Simulation summary

| Compound | Space group | Functional | Remark | Formation energy per atom [eV/atom] |
|---|---|---|---|---|
| Zr2CAs | P63/mmc | SevenNet-l3i5 (machine-learned potential) | - | -1.0 |
| HfPd3Au2 | Cmmm | SevenNet-l3i5 (machine-learned potential) | - | -0.6 |
| Hg3PbS3Te | Pmn21 | r²SCAN+SOC | - | -0.3 |
| Ta2MoSe4Te2 | P3m1 | optB88-vdW | doubtful: it includes the strain energy of another functional's geometry | -0.6 |
| BaLaScHfO6 | R3 | OFR2 | - | -3.5 |
| InAl5P6 | P3m1 | DFT-PBEsol | - | -0.5 |
| Ti2C | Cmcm | SCAN | doubtful: it includes the strain energy of another functional's geometry | -0.7 |
| CuAu-ordered GaAlN2 | P-4m2 | DFT-r2SCAN | - | -1.2 |